DFT results

| formula | space group | theory | result |
|---|---|---|---|
| Mg2RhH5 | P4/nmm | DFT-r2SCAN | electron mass (in the ab plane) 0.65 m_e; electron mass (along c) 0.35 m_e |
| Na<sub>2</sub>BaAs<sub>4</sub> | No. 15 | r²SCAN+rVV10 | electron mass (at 21° from [101]) 0.27 m_e; electron mass (at 27° from c) 0.60 m_e; electron mass (along b) 0.86 m_e |
| BiInSn2Se5 | Cmc21 | r²SCAN+rVV10 | electron mass (along a) 0.17 m_e; electron mass (along b) 0.62 m_e; electron mass (along c) 0.71 m_e |
| Mg<sub>2</sub>HF<sub>3</sub> | No. 38 | DFT-r2SCAN | electron mass (along a) 0.36 m_e; electron mass (along b) 1.0 m_e; electron mass (along c) 1.2 m_e |
| LuSI | No. 59 | r²SCAN+rVV10 | electron mass (along a) 0.35 m_e; electron mass (along b) 1.2 m_e; electron mass (along c) 2.0 m_e |
| BaLaAgTeS<sub>2</sub> | No. 63 | r²SCAN+rVV10 | electron mass (along a) 0.47 m_e; electron mass (along c) 1.1 m_e; electron mass (along b) 2.7 m_e |
| Ba<sub>2</sub>CrTaS<sub>6</sub> | No. 166 | DFT-r2SCAN | electron mass (in the ab plane) 0.62 m_e; electron mass (along c) 5.0 m_e |
| CaAl2Si3O10 | Cc | DFT-r2SCAN | electron mass (at 12° from the normal to the bc plane) 0.52 m_e; electron mass (at 12° from c) 0.55 m_e; electron mass (along b) 0.56 m_e |
| monoclinic Na3Sr2US6 | C2/m | r²SCAN+rVV10 | electron mass (along b) 5.3 m_e; electron mass (along a) 9.6 m_e |
| Sr<sub>3</sub>LaTi<sub>2</sub>O<sub>8</sub> | No. 1 | r²SCAN+U | electron mass (at 7° from the normal to the ab plane) 1.3 m_e; electron mass (at 5° from a) 2.1 m_e; electron mass (at 5° from the normal to the ac plane) 4.4 m_e |
| NiV<sub>2</sub>(PO<sub>4</sub>)<sub>3</sub> | No. 2 | r²SCAN+U | electron mass (at 10° from [10−1]) 8.5 m_e; electron mass (at 3° from [101]) 12 m_e; electron mass (at 10° from the normal to the ac plane) 21 m_e |
| C<sub>11</sub>H<sub>9</sub>BrO<sub>4</sub> | No. 4 | r²SCAN+rVV10 | electron mass (along a) 2.5 m_e; electron mass (along b) 19 m_e |
| Li<sub>2</sub>GaBS<sub>4</sub> | No. 82 | DFT-r2SCAN | electron mass (in the ab plane) 0.51 m_e; electron mass (along c) 0.41 m_e |
| ZnCr2(PO4)2 | C2/c | r²SCAN+U | electron mass (along b) 2.3 m_e; electron mass (along c) 2.4 m_e; electron mass (normal to the bc plane) 40 m_e |
| Li4NI | Pbcm | DFT-r2SCAN | electron mass (along a) 0.32 m_e; electron mass (along b) 0.38 m_e; electron mass (along c) 0.39 m_e |
| Sr<sub>3</sub>RhCmO<sub>6</sub> | No. 167 | DFT-r2SCAN | electron mass (in the ab plane) 5.7 m_e; electron mass (along c) 5.3 m_e |
| Cs<sub>2</sub>HgBr<sub>4</sub> (dicesium mercury tetrabromide) | No. 14 | r²SCAN+rVV10 | electron mass (at 13° from the normal to the bc plane) 0.61 m_e; electron mass (along b) 0.62 m_e; electron mass (at 13° from c) 0.72 m_e |
| CsCuS | No. 62 | r²SCAN+rVV10 | electron mass (along b) 0.17 m_e; electron mass (along a) 0.77 m_e; electron mass (along c) 0.88 m_e |
| AgBiPtS3 | P212121 | DFT-r2SCAN | electron mass (along c) 0.52 m_e; electron mass (along b) 0.74 m_e; electron mass (along a) 1.8 m_e |
| C11H8Cl2CuN2O | P-1 | r²SCAN+rVV10 | electron mass (at 15° from [1−11]) 6.6 m_e; electron mass (at 10° from [1−1−1]) 8.4 m_e; electron mass (at 22° from [11−1]) 39 m_e |
| Mg(NH<sub>3</sub>)<sub>2</sub>I<sub>2</sub> | No. 12 | r²SCAN+rVV10 | electron mass (along b) 0.31 m_e; electron mass (at 9° from the normal to the ab plane) 0.32 m_e; electron mass (at 9° from a) 0.33 m_e |
| CsHgNpS3 | Cmcm | r²SCAN+rVV10 | electron mass (along c) 0.30 m_e; electron mass (along a) 0.33 m_e; electron mass (along b) 0.64 m_e |
| BiIn<sub>2</sub>AlS<sub>6</sub> | No. 15 | r²SCAN+rVV10 | electron mass (at 5° from c) 0.38 m_e; electron mass (along b) 0.40 m_e; electron mass (at 5° from the normal to the bc plane) 2.0 m_e |
| Rb3HoAc2Te6 | C2/m | r²SCAN+rVV10 | electron mass (along b) 0.45 m_e; electron mass (at 7° from a) 0.48 m_e; electron mass (at 7° from the normal to the ab plane) 0.68 m_e |
| C<sub>14</sub>H<sub>14</sub>Cu<sub>2</sub>I<sub>2</sub>N<sub>4</sub> | No. 2 | r²SCAN+rVV10 | electron mass (at 6° from [101]) 0.88 m_e; electron mass (at 11° from [10−1]) 4.2 m_e; electron mass (at 6° from the normal to the ac plane) 8.3 m_e |
| (N<sub>2</sub>H<sub>5</sub>)<sub>2</sub>(C<sub>2</sub>N<sub>8</sub>) | No. 2 | r²SCAN+rVV10 | electron mass (at 16° from the normal to the bc plane) 3.3 m_e; electron mass (at 20° from c) 5.6 m_e; electron mass (at 15° from b) 18 m_e |
| monoclinic NaTl2US4 | P2/m | r²SCAN+rVV10 | electron mass (at 8° from the normal to the ab plane) 5.4 m_e; electron mass (along b) 7.7 m_e; electron mass (at 8° from a) 18 m_e |
| HgFeCl2 | C2/m | r²SCAN+U+rVV10 | electron mass (along b) 0.80 m_e; electron mass (along a) 5.8 m_e |
| HgZn<sub>2</sub>Te<sub>3</sub> | No. 9 | r²SCAN+rVV10 | electron mass (at 12° from the normal to the bc plane) 0.081 m_e; electron mass (along b) 0.083 m_e; electron mass (at 12° from c) 0.087 m_e |
| Tl<sub>2</sub>MnHf<sub>2</sub>S<sub>6</sub> | No. 12 | DFT-r2SCAN | electron mass (along a) 0.46 m_e; electron mass (normal to the ab plane) 2.0 m_e; electron mass (along b) 2.1 m_e |
| K<sub>2</sub>Y<sub>4</sub>Sn<sub>2</sub>S<sub>11</sub> | No. 130 | r²SCAN+rVV10 | electron mass (in the ab plane) 0.33 m_e |
| Sr<sub>2</sub>GaRuO<sub>6</sub> | No. 12 | DFT-r2SCAN | electron mass (at 2° from the normal to the bc plane) 1.1 m_e; electron mass (at 2° from c) 2.0 m_e; electron mass (along b) 2.1 m_e |